Computed values

cobalt disilicide (space group Fm-3m, No. 225), brittle cleavage along a (111) sheet of Se solutes occupying Si lattice sites, fluorite-type structure, 2.05 Se per nm² (1 per 4 primitive surface cells), charge-neutral cell, cleaved between atomic planes 1.53 Å apart, Si-terminated on both sides by PBEsol on rescaled r2SCAN geometries (remark: not checked against measurements) => change in the rigid work of separation per Se atom (from the pure crystal's) -1.95 eV, peak traction (in rigid separation, estimated at r2SCAN's peak opening) 24.9 GPa, relative change in the peak traction (from the pure crystal's, estimated at r2SCAN's peak opening) -14.5 %
Mo (space group Im-3m), cleavage through a sheet of Se on Mo sites in the (100) plane, 2.52 Se per nm² or 1 per 4 primitive cells of the plane, neutral cell, cut between atomic planes 1.58 Å apart by PBEsol on rescaled r2SCAN geometries (remark: not checked against measurements; may be of another magnetic state) => change in the rigid work of separation per Se atom (from the pure crystal's) -2.94 eV, peak traction (in rigid separation, estimated at r2SCAN's peak opening) 36.5 GPa, relative change in the peak traction (from the pure crystal's, estimated at r2SCAN's peak opening) -13.5 %